Relaxed structures from a DFT study of these cases:
- a 2-atom Rh cluster on bare monoclinic ZrO2(-111)
- a single Rh adatom on bare monoclinic ZrO2(-111)
- a 3-atom Rh cluster on bare monoclinic ZrO2(-111)
- a 4-atom Rh cluster on bare monoclinic ZrO2(-111)
- a 5-atom Rh cluster on bare monoclinic ZrO2(-111)
- a 6-atom Rh cluster on bare monoclinic ZrO2(-111)

They can include metastable forms and reference structures, such as a clean host or a free molecule. Learned potentials proposed many of the starting structures, and made any amorphous part.

A slab (O72Rh4Zr36, net moment 4 μB), relaxed in r2SCAN+rVV10 with the first 36 atoms held:
112
Lattice="11.9703 0 0 -4.9808 11.1149 0 0 0 27.3" pbc="T T F"
O 8.003 3.232 2
O 2.352 6.937 2
O -3.298 10.642 2
O 10.682 0.442 2.446
O 5.032 4.147 2.446
O -0.619 7.852 2.446
O 4.436 0.532 2.537
O -1.214 4.237 2.537
O 5.106 7.942 2.537
O 8.232 0.659 2.926
Zr 9.528 2.347 2.899
O 2.582 4.364 2.926
Zr 3.877 6.052 2.899
O -3.069 8.069 2.926
Zr -1.773 9.757 2.899
O 1.8 2.027 3.142
O 8.12 5.732 3.142
O 2.47 9.437 3.142
Zr 3.832 2.599 3.155
Zr -1.819 6.304 3.155
Zr 4.501 10.009 3.155
Zr 6.307 0.128 3.431
Zr 0.589 0.353 3.428
Zr 0.657 3.833 3.431
Zr 6.909 4.058 3.428
Zr 6.976 7.538 3.431
Zr 1.258 7.762 3.428
O 5.876 2.143 3.948
O 0.226 5.848 3.948
O 6.546 9.553 3.948
O -0.562 2.257 4.149
O 5.758 5.962 4.149
O 0.108 9.667 4.149
O 8.593 3.098 4.498
O 2.943 6.803 4.498
O -2.708 10.508 4.498
O 3.776 2.966 5.143
O -1.883 6.672 5.125
O 4.45 10.362 5.139
O 6.698 0.214 5.508
O 1.04 3.895 5.515
O 7.362 7.631 5.511
O 0.256 0.313 5.736
O 6.561 4.007 5.741
O 0.909 7.725 5.733
Zr 5.538 2.069 6.048
Zr 6.218 9.477 6.048
Zr -0.11 5.778 6.061
O 4.247 0.474 6.167
O -1.393 4.167 6.228
O 4.927 7.887 6.218
Zr -0.275 2.29 6.296
Zr 6.048 6.003 6.3
Zr 0.392 9.702 6.292
Zr 8.612 3.611 6.509
Zr 2.963 7.293 6.509
Zr -2.676 11.034 6.514
O 9.723 1.724 6.571
O 4.107 5.423 6.615
O -1.55 9.15 6.639
Zr 8.457 0.139 6.74
Zr 2.799 3.844 6.769
Zr -2.846 7.536 6.754
O 1.783 1.905 7.115
O 8.09 5.601 7.073
O 2.467 9.294 7.063
O 1.668 5.687 7.233
O 7.286 1.971 7.302
O -3.995 9.409 7.301
O -1.161 6.624 7.62
O 4.569 2.914 7.686
O 5.268 10.391 7.667
O -0.313 2.65 8.348
O 6.069 6.508 8.329
O 0.485 10.339 8.3
O 8.882 3.619 8.637
O 3.297 7.355 8.681
O -2.366 11.068 8.66
O 8.137 0.05 8.854
O 2.485 3.787 8.885
O -3.196 7.47 8.882
O 0.774 7.654 9.214
Zr 2.201 9.238 9.292
Zr 1.445 1.883 9.406
Zr 7.668 2.043 9.379
Zr 7.723 5.545 9.382
Zr 2.038 5.808 9.42
Zr -3.598 9.504 9.376
O 0.02 5.187 9.55
Zr -1.202 6.995 9.648
Zr 5.223 10.742 9.645
Zr 4.534 3.263 9.666
O 6.551 3.841 9.671
O 0.276 0.209 9.79
Zr -1.288 3.518 9.88
Zr 5.155 7.306 9.941
O 6.454 8.975 9.858
Zr -0.517 10.917 9.894
O 5.797 1.475 9.998
O 9.547 1.677 10.295
O 4.104 5.299 10.264
O -1.752 9.106 10.27
O 4.035 9.225 10.34
O 3.319 1.727 10.369
O -2.365 5.396 10.361
O 0.387 2.878 10.85
O 6.692 6.406 10.824
O 0.967 9.811 10.832
Rh 0.98 7.65 11.313
Rh 0.544 5.146 11.61
Rh 2.978 5.95 11.95
Rh 1.241 6.545 13.534

A slab (O72Rh4Zr36), relaxed in PBEsol with the first 36 atoms held:
112
Lattice="11.9703 0 0 -4.9808 11.1149 0 0 0 27.3" pbc="T T F"
O 8.003 3.232 2
O 2.352 6.937 2
O -3.298 10.642 2
O 10.682 0.442 2.446
O 5.032 4.147 2.446
O -0.619 7.852 2.446
O 4.436 0.532 2.537
O -1.214 4.237 2.537
O 5.106 7.942 2.537
O 8.232 0.659 2.926
Zr 9.528 2.347 2.899
O 2.582 4.364 2.926
Zr 3.877 6.052 2.899
O -3.069 8.069 2.926
Zr -1.773 9.757 2.899
O 1.8 2.027 3.142
O 8.12 5.732 3.142
O 2.47 9.437 3.142
Zr 3.832 2.599 3.155
Zr -1.819 6.304 3.155
Zr 4.501 10.009 3.155
Zr 6.307 0.128 3.431
Zr 0.589 0.353 3.428
Zr 0.657 3.833 3.431
Zr 6.909 4.058 3.428
Zr 6.976 7.538 3.431
Zr 1.258 7.762 3.428
O 5.876 2.143 3.948
O 0.226 5.848 3.948
O 6.546 9.553 3.948
O -0.562 2.257 4.149
O 5.758 5.962 4.149
O 0.108 9.667 4.149
O 8.593 3.098 4.498
O 2.943 6.803 4.498
O -2.708 10.508 4.498
O 3.764 2.979 5.112
O -1.873 6.665 5.139
O 4.454 10.372 5.134
O 6.684 0.178 5.499
O 1.043 3.93 5.504
O 7.363 7.629 5.509
O 0.247 0.303 5.729
O 6.562 4.032 5.708
O 0.924 7.721 5.727
Zr 5.531 2.07 6.047
Zr -0.113 5.764 6.035
Zr 6.208 9.475 6.039
O 4.247 0.451 6.181
O -1.398 4.184 6.185
O 4.912 7.883 6.17
Zr -0.268 2.305 6.281
Zr 6.045 5.996 6.296
Zr 0.39 9.705 6.278
Zr 8.599 3.606 6.495
Zr 2.967 7.321 6.493
Zr -2.689 11.023 6.499
O 9.771 1.724 6.606
O -1.575 9.137 6.592
Zr 8.458 0.154 6.736
O 4.102 5.451 6.659
Zr 2.815 3.823 6.758
Zr -2.85 7.548 6.754
O 1.766 1.9 7.067
O 8.105 5.611 7.065
O 2.444 9.315 7.092
O 7.336 1.973 7.157
O 1.65 5.706 7.292
O -4.006 9.387 7.299
O 4.453 2.854 7.584
O -1.076 6.667 7.663
O 5.245 10.341 7.668
O -0.221 2.854 8.301
O 6.126 6.669 8.306
O 0.388 10.132 8.324
O 8.984 3.66 8.615
O 3.255 7.41 8.643
O -2.404 11.065 8.637
O 8.146 0.093 8.837
O 2.501 3.794 8.895
O 6.469 3.955 8.929
O -3.189 7.451 8.87
Zr 7.7 2.119 9.341
Zr 7.782 5.472 9.288
Zr 2.128 9.274 9.311
Zr 1.441 1.87 9.36
Zr 2.023 5.817 9.353
Zr -3.635 9.472 9.36
O 5.701 1.514 9.536
O 0.23 0.172 9.61
Zr 4.576 3.421 9.626
Zr -1.139 7.016 9.631
Zr 5.2 10.742 9.638
O 0.904 7.647 9.704
Zr -0.62 10.971 9.846
Zr -1.172 3.571 9.9
O 0.116 5.291 9.894
Zr 5.093 7.298 9.852
O 6.465 8.936 10.011
O -1.744 9.107 10.249
O 9.679 1.663 10.274
O -2.335 5.467 10.334
O 3.873 5.516 10.258
O 3.984 9.187 10.315
O 3.287 1.686 10.415
O 0.374 2.69 10.79
O 6.52 6.12 10.851
O 1.078 10.239 10.86
Rh 6.363 1.016 11.597
Rh 7.967 2.82 11.72
Rh 6.158 4.357 11.84
Rh 4.649 2.612 12.076

A slab (O72Rh4Zr36), relaxed in rev-vdW-DF2 with the first 36 atoms held:
112
Lattice="11.9703 0 0 -4.9808 11.1149 0 0 0 27.3" pbc="T T F"
O 8.003 3.232 2
O 2.352 6.937 2
O -3.298 10.642 2
O 10.682 0.442 2.446
O 5.032 4.147 2.446
O -0.619 7.852 2.446
O 4.436 0.532 2.537
O -1.214 4.237 2.537
O 5.106 7.942 2.537
O 8.232 0.659 2.926
Zr 9.528 2.347 2.899
O 2.582 4.364 2.926
Zr 3.877 6.052 2.899
O -3.069 8.069 2.926
Zr -1.773 9.757 2.899
O 1.8 2.027 3.142
O 8.12 5.732 3.142
O 2.47 9.437 3.142
Zr 3.832 2.599 3.155
Zr -1.819 6.304 3.155
Zr 4.501 10.009 3.155
Zr 6.307 0.128 3.431
Zr 0.589 0.353 3.428
Zr 0.657 3.833 3.431
Zr 6.909 4.058 3.428
Zr 6.976 7.538 3.431
Zr 1.258 7.762 3.428
O 5.876 2.143 3.948
O 0.226 5.848 3.948
O 6.546 9.553 3.948
O -0.562 2.257 4.149
O 5.758 5.962 4.149
O 0.108 9.667 4.149
O 8.593 3.098 4.498
O 2.943 6.803 4.498
O -2.708 10.508 4.498
O 3.765 2.988 5.13
O -1.876 6.667 5.154
O 4.448 10.376 5.15
O 6.692 0.183 5.516
O 1.05 3.932 5.521
O 7.37 7.63 5.523
O 6.557 4.03 5.736
O 0.921 7.719 5.748
O 0.243 0.302 5.752
Zr 5.529 2.076 6.074
Zr -0.109 5.769 6.058
Zr 6.209 9.481 6.061
O 4.244 0.452 6.195
O -1.401 4.184 6.202
O 4.911 7.884 6.185
Zr -0.267 2.309 6.308
Zr 6.046 6.001 6.318
Zr 0.393 9.707 6.301
Zr 8.6 3.599 6.517
Zr 2.966 7.317 6.517
Zr -2.69 11.017 6.521
O 9.769 1.721 6.633
O -1.573 9.131 6.612
O 4.104 5.447 6.685
Zr 8.455 0.146 6.77
Zr 2.819 3.815 6.791
Zr -2.849 7.541 6.78
O 1.767 1.897 7.099
O 8.103 5.605 7.097
O 2.448 9.312 7.122
O 7.325 1.973 7.211
O 1.645 5.702 7.334
O -4.014 9.38 7.336
O 4.46 2.845 7.639
O -1.07 6.656 7.709
O 5.244 10.323 7.714
O -0.228 2.853 8.343
O 6.118 6.66 8.35
O 0.385 10.138 8.361
O 8.977 3.663 8.658
O 3.267 7.407 8.682
O -2.395 11.047 8.664
O 8.143 0.093 8.889
O 2.499 3.792 8.945
O -3.186 7.447 8.912
O 6.452 3.948 9.05
Zr 7.788 5.474 9.336
Zr 1.439 1.866 9.409
Zr 7.689 2.119 9.407
Zr 2.026 5.816 9.407
Zr 2.127 9.281 9.372
Zr -3.632 9.463 9.413
O 5.702 1.511 9.628
O 0.23 0.169 9.652
Zr 4.546 3.401 9.72
Zr -1.137 7.016 9.692
Zr 5.199 10.736 9.698
O 0.906 7.649 9.759
Zr 5.095 7.291 9.918
Zr -0.62 10.973 9.901
Zr -1.176 3.568 9.965
O 0.122 5.285 9.953
O 6.468 8.928 10.071
O 9.686 1.655 10.339
O 3.88 5.501 10.332
O -1.747 9.101 10.325
O 3.285 1.683 10.441
O -2.336 5.466 10.408
O 3.979 9.181 10.396
O 0.385 2.695 10.855
O 6.565 6.146 10.922
O 1.081 10.242 10.923
Rh 6.402 1.038 11.71
Rh 8.07 2.82 11.815
Rh 6.297 4.426 12.013
Rh 4.758 2.709 12.265

A slab (O72Rh4Zr36, net moment 2 μB), relaxed in PBEsol with the first 36 atoms held:
112
Lattice="11.9703 0 0 -4.9808 11.1149 0 0 0 27.3" pbc="T T F"
O 8.003 3.232 2
O 2.352 6.937 2
O -3.298 10.642 2
O 10.682 0.442 2.446
O 5.032 4.147 2.446
O -0.619 7.852 2.446
O 4.436 0.532 2.537
O -1.214 4.237 2.537
O 5.106 7.942 2.537
O 8.232 0.659 2.926
Zr 9.528 2.347 2.899
O 2.582 4.364 2.926
Zr 3.877 6.052 2.899
O -3.069 8.069 2.926
Zr -1.773 9.757 2.899
O 1.8 2.027 3.142
O 8.12 5.732 3.142
O 2.47 9.437 3.142
Zr 3.832 2.599 3.155
Zr -1.819 6.304 3.155
Zr 4.501 10.009 3.155
Zr 6.307 0.128 3.431
Zr 0.589 0.353 3.428
Zr 0.657 3.833 3.431
Zr 6.909 4.058 3.428
Zr 6.976 7.538 3.431
Zr 1.258 7.762 3.428
O 5.876 2.143 3.948
O 0.226 5.848 3.948
O 6.546 9.553 3.948
O -0.562 2.257 4.149
O 5.758 5.962 4.149
O 0.108 9.667 4.149
O 8.593 3.098 4.498
O 2.943 6.803 4.498
O -2.708 10.508 4.498
O 3.763 2.959 5.12
O -1.873 6.649 5.134
O 4.443 10.364 5.136
O 6.684 0.185 5.507
O 1.039 3.926 5.503
O 7.362 7.623 5.502
O 0.242 0.299 5.732
O 6.558 4.02 5.719
O 0.927 7.721 5.727
Zr 5.535 2.066 6.046
Zr -0.108 5.764 6.034
Zr 6.205 9.472 6.034
O 4.255 0.459 6.229
O -1.392 4.178 6.216
O 4.914 7.881 6.17
Zr -0.27 2.298 6.293
Zr 6.041 5.997 6.279
Zr 0.396 9.698 6.287
Zr 8.607 3.587 6.495
Zr 2.968 7.323 6.507
Zr -2.696 11.018 6.503
O 9.756 1.716 6.595
O 4.096 5.446 6.622
O -1.58 9.134 6.559
Zr 2.803 3.833 6.748
Zr -2.844 7.552 6.734
Zr 8.452 0.142 6.755
O 8.11 5.59 7.049
O 1.765 1.896 7.062
O 2.446 9.312 7.109
O 7.321 1.979 7.198
O 1.654 5.698 7.288
O -4.014 9.377 7.289
O 4.492 2.932 7.601
O -1.056 6.689 7.646
O 5.241 10.331 7.663
O -0.265 2.777 8.322
O 6.13 6.622 8.286
O 0.35 10.045 8.335
O 8.943 3.649 8.647
O -2.438 11.03 8.628
O 3.273 7.356 8.651
O -3.17 7.451 8.838
O 8.136 0.078 8.86
O 2.448 3.755 8.867
O 6.426 3.943 9.193
Zr 7.848 5.521 9.265
Zr 1.387 1.835 9.368
Zr 7.685 2.098 9.38
Zr 2.042 5.792 9.356
Zr 2.104 9.288 9.383
Zr -3.636 9.45 9.359
O 5.664 1.465 9.48
Zr 4.445 3.284 9.623
Zr -1.101 7.022 9.618
Zr 5.197 10.663 9.638
O 0.224 0.124 9.673
O 0.124 5.263 9.836
O 0.939 7.614 9.778
Zr -1.195 3.578 9.933
Zr 5.123 7.204 9.866
Zr -0.628 10.923 9.858
O 6.458 8.873 9.968
O 3.891 5.388 10.237
O 9.758 1.59 10.251
O 3.293 1.687 10.335
O -2.292 5.508 10.311
O -1.757 9.08 10.261
O 3.985 9.133 10.332
O 0.361 2.695 10.805
O 6.59 6.085 10.816
O 1.055 10.309 10.829
Rh 6.63 3.972 11.297
Rh 6.156 1.463 11.519
Rh 8.542 2.315 11.832
Rh 6.769 2.8 13.427

A slab (O72Rh4Zr36, net moment 2 μB), relaxed in rev-vdW-DF2 with the first 36 atoms held:
112
Lattice="11.9703 0 0 -4.9808 11.1149 0 0 0 27.3" pbc="T T F"
O 8.003 3.232 2
O 2.352 6.937 2
O -3.298 10.642 2
O 10.682 0.442 2.446
O 5.032 4.147 2.446
O -0.619 7.852 2.446
O 4.436 0.532 2.537
O -1.214 4.237 2.537
O 5.106 7.942 2.537
O 8.232 0.659 2.926
Zr 9.528 2.347 2.899
O 2.582 4.364 2.926
Zr 3.877 6.052 2.899
O -3.069 8.069 2.926
Zr -1.773 9.757 2.899
O 1.8 2.027 3.142
O 8.12 5.732 3.142
O 2.47 9.437 3.142
Zr 3.832 2.599 3.155
Zr -1.819 6.304 3.155
Zr 4.501 10.009 3.155
Zr 6.307 0.128 3.431
Zr 0.589 0.353 3.428
Zr 0.657 3.833 3.431
Zr 6.909 4.058 3.428
Zr 6.976 7.538 3.431
Zr 1.258 7.762 3.428
O 5.876 2.143 3.948
O 0.226 5.848 3.948
O 6.546 9.553 3.948
O -0.562 2.257 4.149
O 5.758 5.962 4.149
O 0.108 9.667 4.149
O 8.593 3.098 4.498
O 2.943 6.803 4.498
O -2.708 10.508 4.498
O 3.763 2.966 5.136
O -1.876 6.653 5.149
O 4.44 10.372 5.152
O 6.692 0.19 5.522
O 1.044 3.927 5.519
O 7.369 7.626 5.516
O 6.556 4.018 5.744
O 0.922 7.718 5.748
O 0.238 0.299 5.754
Zr 5.537 2.07 6.069
Zr -0.106 5.769 6.057
Zr 6.206 9.477 6.055
O 4.253 0.459 6.241
O -1.397 4.178 6.236
O 4.912 7.881 6.184
Zr -0.27 2.3 6.32
Zr 6.043 6 6.305
Zr 0.397 9.7 6.31
Zr 8.606 3.581 6.522
Zr 2.967 7.319 6.53
Zr -2.696 11.015 6.525
O 9.754 1.713 6.624
O -1.579 9.13 6.581
O 4.098 5.44 6.651
Zr 8.447 0.133 6.789
Zr 2.803 3.824 6.777
Zr -2.845 7.545 6.762
O 1.768 1.894 7.091
O 8.111 5.588 7.081
O 2.449 9.309 7.133
O 7.311 1.975 7.253
O 1.647 5.693 7.327
O -4.02 9.375 7.326
O 4.495 2.913 7.648
O -1.053 6.678 7.691
O 5.24 10.318 7.708
O 6.122 6.622 8.328
O -0.265 2.778 8.365
O 0.35 10.052 8.374
O 8.945 3.65 8.693
O 3.279 7.355 8.686
O -2.422 11.028 8.663
O 8.13 0.072 8.913
O 2.452 3.751 8.913
O -3.168 7.451 8.881
O 6.423 3.947 9.255
Zr 7.844 5.527 9.32
Zr 1.391 1.837 9.426
Zr 7.689 2.096 9.45
Zr 2.042 5.788 9.409
Zr 2.105 9.284 9.442
Zr -3.635 9.449 9.411
O 5.672 1.464 9.582
O 0.226 0.127 9.72
Zr 4.447 3.281 9.682
Zr -1.104 7.021 9.678
Zr 5.195 10.662 9.695
O 0.938 7.608 9.832
O 0.123 5.254 9.892
Zr 5.121 7.207 9.93
Zr -0.625 10.917 9.921
Zr -1.198 3.575 9.994
O 6.461 8.874 10.029
O 9.753 1.586 10.296
O 3.89 5.387 10.314
O -1.764 9.078 10.339
O 3.287 1.683 10.416
O -2.299 5.51 10.39
O 3.98 9.128 10.412
O 0.365 2.69 10.877
O 6.608 6.113 10.882
O 1.048 10.268 10.897
Rh 6.63 3.979 11.39
Rh 6.177 1.466 11.664
Rh 8.576 2.337 11.94
Rh 6.803 2.829 13.563

A slab (O72Rh5Zr36, net moment 7 μB), relaxed in r2SCAN+rVV10 with the first 36 atoms held:
113
Lattice="11.9703 0 0 -4.9808 11.1149 0 0 0 27.3" pbc="T T F"
O 8.003 3.232 2
O 2.352 6.937 2
O -3.298 10.642 2
O 10.682 0.442 2.446
O 5.032 4.147 2.446
O -0.619 7.852 2.446
O 4.436 0.532 2.537
O -1.214 4.237 2.537
O 5.106 7.942 2.537
O 8.232 0.659 2.926
Zr 9.528 2.347 2.899
O 2.582 4.364 2.926
Zr 3.877 6.052 2.899
O -3.069 8.069 2.926
Zr -1.773 9.757 2.899
O 1.8 2.027 3.142
O 8.12 5.732 3.142
O 2.47 9.437 3.142
Zr 3.832 2.599 3.155
Zr -1.819 6.304 3.155
Zr 4.501 10.009 3.155
Zr 6.307 0.128 3.431
Zr 0.589 0.353 3.428
Zr 0.657 3.833 3.431
Zr 6.909 4.058 3.428
Zr 6.976 7.538 3.431
Zr 1.258 7.762 3.428
O 5.876 2.143 3.948
O 0.226 5.848 3.948
O 6.546 9.553 3.948
O -0.562 2.257 4.149
O 5.758 5.962 4.149
O 0.108 9.667 4.149
O 8.593 3.098 4.498
O 2.943 6.803 4.498
O -2.708 10.508 4.498
O 3.767 2.922 5.145
O -1.879 6.65 5.14
O 4.426 10.344 5.126
O 6.679 0.218 5.506
O 1.045 3.909 5.516
O 7.357 7.603 5.522
O 0.243 0.31 5.734
O 6.572 4.01 5.734
O 0.912 7.705 5.735
Zr 5.536 2.064 6.05
Zr -0.107 5.772 6.042
Zr 6.213 9.483 6.075
O -1.39 4.175 6.222
O 4.264 0.47 6.285
Zr -0.275 2.279 6.296
Zr 6.041 5.983 6.304
O 4.94 7.866 6.279
Zr 0.396 9.697 6.295
Zr 8.626 3.604 6.497
O 4.064 5.42 6.547
Zr 2.967 7.303 6.505
Zr -2.69 10.995 6.54
O 9.727 1.749 6.582
O -1.554 9.125 6.573
Zr 8.45 0.129 6.739
Zr 2.8 3.824 6.756
Zr -2.851 7.56 6.761
O 1.785 1.87 7.099
O 8.115 5.597 7.092
O 2.444 9.299 7.06
O 7.293 1.98 7.301
O 1.649 5.682 7.303
O -3.973 9.405 7.257
O 5.193 10.443 7.587
O 4.601 3.007 7.668
O -1.074 6.648 7.655
O -0.256 2.754 8.335
O 0.371 10.065 8.344
O 5.994 6.195 8.373
O 8.87 3.642 8.655
O 3.259 7.338 8.653
O -2.413 11.034 8.751
O 8.082 0.022 8.871
O 2.466 3.734 8.854
O -3.193 7.438 8.866
Zr 7.797 5.492 9.322
O 6.254 8.837 9.275
Zr 1.443 1.812 9.399
Zr 7.66 2.058 9.375
Zr 2.046 5.74 9.381
Zr 2.032 9.212 9.352
Zr -3.691 9.426 9.482
O 0.104 0.162 9.562
Zr 4.549 3.367 9.649
Zr -1.103 6.918 9.633
Zr 5.102 10.712 9.632
O 0.925 7.505 9.738
O 5.709 1.524 9.785
Zr -1.198 3.497 9.924
O 6.591 3.86 9.858
O 0.13 5.163 9.865
Zr 5.101 7.277 9.861
Zr -0.511 10.959 9.977
O -1.532 8.912 10.232
O 9.519 1.668 10.255
O 3.912 5.358 10.286
O -2.33 5.4 10.369
O 3.896 9.085 10.445
O 3.308 1.944 10.503
O 0.302 2.584 10.847
O 1.058 10.102 10.82
O 6.771 6.504 10.852
Rh -4.564 10.669 11.745
Rh 2.681 0.626 11.969
Rh 7.272 8.162 11.971
Rh -2.478 9.276 12.065
Rh 5.151 9.424 12.085

A slab (O72Rh5Zr36, net moment 5 μB), relaxed in r2SCAN+rVV10 with the first 36 atoms held:
113
Lattice="11.9703 0 0 -4.9808 11.1149 0 0 0 27.3" pbc="T T F"
O 8.003 3.232 2
O 2.352 6.937 2
O -3.298 10.642 2
O 10.682 0.442 2.446
O 5.032 4.147 2.446
O -0.619 7.852 2.446
O 4.436 0.532 2.537
O -1.214 4.237 2.537
O 5.106 7.942 2.537
O 8.232 0.659 2.926
Zr 9.528 2.347 2.899
O 2.582 4.364 2.926
Zr 3.877 6.052 2.899
O -3.069 8.069 2.926
Zr -1.773 9.757 2.899
O 1.8 2.027 3.142
O 8.12 5.732 3.142
O 2.47 9.437 3.142
Zr 3.832 2.599 3.155
Zr -1.819 6.304 3.155
Zr 4.501 10.009 3.155
Zr 6.307 0.128 3.431
Zr 0.589 0.353 3.428
Zr 0.657 3.833 3.431
Zr 6.909 4.058 3.428
Zr 6.976 7.538 3.431
Zr 1.258 7.762 3.428
O 5.876 2.143 3.948
O 0.226 5.848 3.948
O 6.546 9.553 3.948
O -0.562 2.257 4.149
O 5.758 5.962 4.149
O 0.108 9.667 4.149
O 8.593 3.098 4.498
O 2.943 6.803 4.498
O -2.708 10.508 4.498
O 3.755 2.947 5.12
O -1.881 6.63 5.146
O 4.447 10.368 5.136
O 6.687 0.189 5.518
O 1.029 3.927 5.505
O 7.37 7.613 5.517
O 0.245 0.303 5.738
O 6.569 4.02 5.729
O 0.917 7.711 5.732
Zr -0.111 5.768 6.048
Zr 6.213 9.481 6.039
Zr 5.546 2.075 6.079
O 4.927 7.882 6.189
O 4.269 0.457 6.273
Zr -0.264 2.295 6.303
O -1.39 4.177 6.288
Zr 6.038 5.987 6.288
Zr 0.39 9.693 6.298
Zr 8.609 3.564 6.533
Zr 2.975 7.312 6.488
O -1.59 9.129 6.548
Zr -2.683 11.022 6.512
O 9.764 1.716 6.599
O 4.081 5.458 6.592
Zr 2.801 3.827 6.748
Zr -2.846 7.545 6.747
Zr 8.445 0.157 6.76
O 1.78 1.895 7.068
O 8.114 5.567 7.106
O 2.457 9.3 7.078
O 7.335 1.991 7.246
O 1.647 5.685 7.308
O -4.004 9.402 7.304
O 4.515 3.029 7.568
O -1.048 6.699 7.675
O 5.234 10.325 7.656
O -0.242 2.746 8.344
O 6.097 6.536 8.315
O 0.336 9.923 8.363
O 3.258 7.356 8.637
O -2.39 11.065 8.671
O 8.094 0.026 8.839
O 8.894 3.607 8.767
O -3.187 7.466 8.841
O 2.451 3.735 8.905
O 5.575 1.424 9.231
Zr 7.811 5.516 9.315
Zr 2.143 9.206 9.298
Zr 1.364 1.827 9.404
O 6.46 3.875 9.418
Zr 2.04 5.782 9.376
Zr -3.604 9.462 9.382
Zr 7.581 1.996 9.547
Zr 4.456 3.272 9.635
Zr -1.107 7.086 9.644
Zr 5.208 10.607 9.632
O 0.234 0.112 9.703
O 0.957 7.582 9.815
Zr -1.215 3.705 9.883
O 0.123 5.272 9.887
Zr 5.116 7.226 9.893
O 6.472 8.862 9.932
Zr -0.539 10.986 9.88
O 9.641 1.416 10.223
O 3.889 5.427 10.277
O -2.322 5.572 10.326
O -1.745 9.068 10.298
O 3.986 9.092 10.359
O 3.249 1.678 10.497
O 1.131 10.197 10.833
O 0.311 2.629 10.874
O 6.62 6.228 10.854
Rh 6.154 4.225 11.617
Rh 6.778 0.743 11.868
Rh 10.228 2.285 11.895
Rh 4.727 2.099 12.032
Rh 7.913 2.73 12.345

A slab (O72Rh5Zr36, net moment 1 μB), relaxed in r2SCAN+rVV10 with the first 36 atoms held:
113
Lattice="11.9703 0 0 -4.9808 11.1149 0 0 0 27.3" pbc="T T F"
O 8.003 3.232 2
O 2.352 6.937 2
O -3.298 10.642 2
O 10.682 0.442 2.446
O 5.032 4.147 2.446
O -0.619 7.852 2.446
O 4.436 0.532 2.537
O -1.214 4.237 2.537
O 5.106 7.942 2.537
O 8.232 0.659 2.926
Zr 9.528 2.347 2.899
O 2.582 4.364 2.926
Zr 3.877 6.052 2.899
O -3.069 8.069 2.926
Zr -1.773 9.757 2.899
O 1.8 2.027 3.142
O 8.12 5.732 3.142
O 2.47 9.437 3.142
Zr 3.832 2.599 3.155
Zr -1.819 6.304 3.155
Zr 4.501 10.009 3.155
Zr 6.307 0.128 3.431
Zr 0.589 0.353 3.428
Zr 0.657 3.833 3.431
Zr 6.909 4.058 3.428
Zr 6.976 7.538 3.431
Zr 1.258 7.762 3.428
O 5.876 2.143 3.948
O 0.226 5.848 3.948
O 6.546 9.553 3.948
O -0.562 2.257 4.149
O 5.758 5.962 4.149
O 0.108 9.667 4.149
O 8.593 3.098 4.498
O 2.943 6.803 4.498
O -2.708 10.508 4.498
O 3.776 2.971 5.141
O -1.879 6.671 5.13
O 4.454 10.374 5.138
O 6.694 0.218 5.51
O 1.048 3.9 5.519
O 7.367 7.632 5.509
O 0.252 0.312 5.734
O 6.565 4.014 5.743
O 0.907 7.721 5.735
Zr 6.214 9.476 6.047
Zr 5.529 2.077 6.058
Zr -0.098 5.775 6.065
O 4.244 0.467 6.17
O -1.391 4.165 6.213
O 4.914 7.895 6.185
Zr -0.274 2.296 6.293
Zr 6.047 6.016 6.3
Zr 0.389 9.706 6.293
Zr 8.616 3.603 6.497
Zr 2.956 7.304 6.508
Zr -2.679 11.03 6.506
O 9.728 1.723 6.584
O 4.117 5.443 6.637
O -1.554 9.145 6.645
Zr 8.45 0.138 6.739
Zr 2.82 3.847 6.783
Zr -2.844 7.535 6.754
O 1.769 1.899 7.111
O 8.103 5.589 7.076
O 2.452 9.307 7.053
O 7.291 1.978 7.297
O 1.678 5.689 7.254
O -4 9.408 7.302
O -1.159 6.608 7.628
O 4.554 2.887 7.685
O 5.257 10.374 7.676
O -0.317 2.682 8.349
O 6.179 6.659 8.281
O 0.466 10.315 8.315
O 8.886 3.635 8.635
O 3.308 7.435 8.675
O -2.375 11.073 8.65
O 8.122 0.06 8.847
O 2.483 3.755 8.877
O -3.177 7.48 8.887
O 0.804 7.62 9.195
Zr 7.752 5.535 9.322
Zr 2.161 9.246 9.299
Zr 1.45 1.87 9.363
Zr 7.655 2.053 9.371
Zr 2.091 5.808 9.441
Zr -3.599 9.508 9.369
O 0.014 5.196 9.597
Zr 5.209 10.784 9.644
O 0.259 0.231 9.738
Zr 4.51 3.217 9.739
O 6.574 3.84 9.666
Zr -1.174 6.999 9.651
O 4.292 5.35 9.819
Zr -1.297 3.543 9.88
Zr 5.133 7.418 9.86
O 6.471 9.014 9.921
Zr -0.544 10.914 9.914
O 5.783 1.467 9.993
O 9.537 1.688 10.287
O -1.758 9.113 10.278
O 4.023 9.268 10.34
O 3.267 1.648 10.435
O -2.388 5.417 10.351
O 6.667 6.37 10.836
O 0.361 2.84 10.857
O 0.93 9.837 10.86
Rh 0.943 4.844 11.439
Rh 0.963 7.732 11.386
Rh 5.03 5.312 11.653
Rh 2.818 6.316 12.242
Rh 3.082 3.895 12.28
